Simulation summary

theta-Al2Cu (I4/mcm), (101) surface, 5.6 Å film; DFT (LDA) (remark: doubtful: it includes the strain energy of another functional's geometry); surface energy: 1.33 J/m²